First-principles data

Q: What does hybrid DFT (HSE06) give for In_Pd in TiPd in P4/mmm (1-in-16 replacement)?
A: The density of states within about 0.4 eV of the Fermi level is 0.885 states/eV per atom.

Q: What does DFT (r2SCAN) give for Ca3MgO4 in Cmmm?
A: The volume is 12.8 Å³ per atom.

Q: What does r2SCAN+SOC give for the Ta3MoSi2 (110) surface in Fmm2 (6.5 Å thick)?
A: The calculated band gap is 0.00 eV.

Task: estimate the DFT-LDA result for Cr_Te (site 3 of 3) in alpha-diarsenic tritelluride (1-in-18 replacement) (remark: doubtful: the run may have ended in a false, metastable or unconverged electronic or spin state).
Answer: net spin moment of the cell 0.001 μB and largest spin moment on one atom 0.000 μB